PBEsol run on ordered Hf0.25Ti0.75O2 (Immm) finished: theoretical bandgap = 2.02 eV
revPBE run on BaSrF2I2 (R-3m) finished: theoretical bandgap = 2.41 eV
PBEsol run on Sn2GeTe3 (P-3m1), +1.6% equibiaxial strain in (10-10) finished: theoretical bandgap = 0.00 eV
revPBE run on Li4YTaO6 (C2) finished: theoretical bandgap = 4.14 eV